According to HSE06 on r2SCAN geometries, an O atom (bonded to 4 In; 3.36 Å from the defect) at an O vacancy holding one H (charge -1; as H on metal; the missing O was bonded to 3 In and 1 Zn; nearest metals Ga at 1.7 Å, In at 1.7 Å, In at 2.5 Å, In at 2.9 Å and Zn at 3.2 Å) in amorphous In-Ga-Zn oxide (In:Ga:Zn = 4:1:1) (remark: such values missed their lab check; a learned potential made the glass; metals trap two of the electrons, and in HSE06 such forms are almost never as stable as charge +1) has a ¹⁷O quadrupole coupling C_Q (eQV_zz/h) of -2.26 MHz.